Simulation summary

1. Ni<sub>4</sub>ScSi [P6<sub>3</sub>/mmc], (11-20) surface plane, NSP calculation: r2SCAN meta-GGA surface energy 2.02 J/m2
2. Al<sub>2</sub>Co<sub>3</sub>FeTa<sub>2</sub> [Pn-3m], (221) surface plane: r2SCAN meta-GGA surface energy 3.00 J/m2
3. AlNiAu<sub>2</sub> [P4mm], (102) surface plane, NSP calculation: r2SCAN meta-GGA surface energy 1.27 J/m2
4. Ga<sub>2</sub>ZnZr [P4<sub>2</sub>/mmc], (111) surface plane: r2SCAN meta-GGA surface energy 1.48 J/m2
5. PdY<sub>2</sub> [Pnma], (210) surface plane: DFT (PBEsol) surface energy 1.17 J/m2
6. AlRu<sub>2</sub>FeSc<sub>2</sub> [Cmcm], (011) surface plane: r2SCAN meta-GGA surface energy 2.03 J/m2
7. AlAg<sub>2</sub>Zr<sub>2</sub> [P4/mbm], (001) surface plane: r2SCAN meta-GGA surface energy 1.53 J/m2
8. HfThN<sub>2</sub> [R-3m], (0001) surface plane: r2SCAN meta-GGA surface energy 2.17 J/m2
9. Nb3Co3CuInSn2 [Imm2], (121) surface, no spin: r2SCAN meta-GGA (remark: may be polar) surface energy 2.18 J/m2
10. GaHf<sub>4</sub>Ge [I422], (112) surface plane: r2SCAN meta-GGA surface energy 2.07 J/m2
11. Ag<sub>9</sub>Mg<sub>5</sub> [Cm], (114) surface plane: r2SCAN meta-GGA surface energy 0.92 J/m2
12. Mn3N [P6322], (20-21) surface: r2SCAN meta-GGA surface energy 1.63 J/m2
13. AlMg<sub>2</sub>AgSe<sub>4</sub> [I-42m], (101) surface plane: r2SCAN+rVV10 surface energy 0.64 J/m2
14. Hf<sub>6</sub>BaN<sub>9</sub> [P2/m], (10-1) surface plane: r2SCAN meta-GGA (remark: perhaps lowered by a distortion) surface energy 0.94 J/m2
15. C<sub>2</sub>O<sub>7</sub>S [C2], (100) surface plane: r2SCAN+rVV10 surface energy 0.12 J/m2
16. HgBeSe2 [I-42d], (110) surface: r2SCAN meta-GGA surface energy 0.33 J/m2